DFT results

gas-phase dissociation MoCpCl(CO)2⁻ → MoCl(CO)2⁻ + Cp by ωB97M-V//ωB97X-D3(BJ) (remark: not checked against measurements) => dissociation energy (T = 0 K) 3.82 eV
gas-phase reaction InCl(NH2)⁻ → InCl + NH2⁻ by ωB97M-V//ωB97X-D3(BJ) (remark: not checked against measurements) => dissociation energy (T = 0 K) 2.83 eV
InClBr⁺ → Br⁺ + InCl in the gas phase by ωB97M-V//ωB97X-D3(BJ) (remark: not checked against measurements) => dissociation energy (T = 0 K) 5.10 eV
O loss from LaO(OH)⁺ to give La(OH)⁺ in the gas phase by ωB97M-V//ωB97X-D3(BJ) (remark: not checked against measurements) => dissociation energy (T = 0 K) 4.43 eV
reaction Ti(NH2)4⁺(g) → Ti(NH2)3(g) + NH2⁺(g) by ωB97M-V//ωB97X-D3(BJ) (remark: not checked against measurements) => dissociation energy (T = 0 K) 6.51 eV
gas-phase dissociation CH2CHO⁺ (rearranged) → HCO + CH2⁺, parent molecule: vinoxy radical by ωB97M-V//ωB97X-D3(BJ) (remark: not checked against measurements) => dissociation energy (T = 0 K) 5.51 eV
the gas-phase dissociation AlF3(PMe3)⁺ (in loosely held pieces) → AlF3 + PMe3⁺ by ωB97M-V//ωB97X-D3(BJ) (remark: not checked against measurements) => dissociation energy (T = 0 K) 0.23 eV
gas-phase dissociation CF3C≡CF⁺ → C3F3⁺ + F, parent molecule: tetrafluoropropyne by ωB97M-V//ωB97X-D3(BJ) (remark: not checked against measurements) => dissociation energy (T = 0 K) 1.51 eV
the gas-phase dissociation TaO(OMe)2⁻ → Ta(OMe)2 + O⁻ by ωB97M-V//ωB97X-D3(BJ) (remark: not checked against measurements; a ground state's spin is unsure) => dissociation energy (T = 0 K) 7.08 eV
gas-phase dissociation ZrCpH2⁻ → ZrH2⁻ + Cp by ωB97M-V//ωB97X-D3(BJ) (remark: not checked against measurements) => dissociation energy (T = 0 K) 4.67 eV
the gas-phase dissociation InMe3(py)⁺ → InMe3⁺ + pyridine, py: pyridine by ωB97M-V//ωB97X-D3(BJ) (remark: not checked against measurements) => dissociation energy (T = 0 K) 1.62 eV
gas-phase dissociation SiH(vinyl)⁻ → SiH + C2H3⁻ by ωB97M-V//ωB97X-D3(BJ) (remark: not checked against measurements) => dissociation energy (T = 0 K) 3.85 eV
the gas-phase dissociation Te(SH)⁺ → Te + SH⁺ by ωB97M-V//ωB97X-D3(BJ) (remark: not checked against measurements; a ground state's spin is unsure) => dissociation energy (T = 0 K) 4.11 eV
gas-phase dissociation Ir(C5Me5)(C2H4)⁻ → Ir(C2H4) + C5Me5⁻ by ωB97M-V//ωB97X-D3(BJ) (remark: not checked against measurements) => dissociation energy (T = 0 K) 3.42 eV
the gas-phase dissociation GeBr2I2⁻ → GeBr2I⁻ + I by ωB97M-V//ωB97X-D3(BJ) (remark: not checked against measurements) => dissociation energy (T = 0 K) 0.95 eV
removal of one neutral CO fragment from the free FeH(CO)4⁻ ion to leave FeH(CO)3⁻ by ωB97M-V//ωB97X-D3(BJ) (remark: not checked against measurements; the double hybrid and the other functionals disagree; a ground state's spin is unsure) => dissociation energy (T = 0 K) 1.88 eV